First-principles data

crystal; symmetry; case; theory; remark; top zone-centre optical mode [cm-1]
Nb2GaAl3; R-3m; -; PBEsol; without LO-TO splitting; 541
tetragonal intermetallic MoIr2Al; No. 123; lattice parameters set to MoNi2Al values; r2SCAN; without LO-TO splitting; 468
orthorhombic BaSb2O6; No. 55; -; HSE06; without LO-TO splitting; 786
hexagonal barium calcium chloride (Ba2CaCl6); No. 189; -; PET-OMat-S (machine-learned potential); without LO-TO splitting; 224
tetragonal copper indium gallium sulfide (Cu2InGaS4); No. 82; uniaxially strained by -1.5% along [110]; HSE06; without LO-TO splitting; 348
cubic W; No. 223; -; PBEsol; without LO-TO splitting; 257
monoclinic magnesium zinc chloride (MgZn2Cl6); No. 12; -; r2SCAN+D3(BJ); without LO-TO splitting; 339
CaMgSbH; P4/nmm; on the lattice of CaMgBiH; PET-OMAD-S (machine-learned potential); without LO-TO splitting; 759